First-principles data

Task: estimate the r2SCAN meta-GGA result for SrAg2PbCl6 (space group R-3) (at 1.5 GPa).
Answer: lowest optical phonon at the zone centre (negative if imaginary) 35.56 cm⁻¹, mean electronic relative permittivity 3.517, long-wavelength refractive index (mean over directions) 1.875 and birefringence (extraordinary less ordinary index) 0.052

Q: What does DFT-LDA give for PtAg<sub>3</sub> (space group P4/mmm)?
A: The density of states within about 0.2 eV of the Fermi level is 0.384 states/eV per atom and the mean Fermi velocity is 8.073 10⁵ m/s.

Task: estimate the SCAN+rVV10 result for Cd<sub>2</sub>BiSbO<sub>6</sub> (space group R-3).
Answer: mean electron effective mass 0.75 m_e

Q: What does DFT-LDA give for CaAl2C2 (space group P-3m1)?
A: The hole mass (harmonic mean over directions) is 0.476 m_e.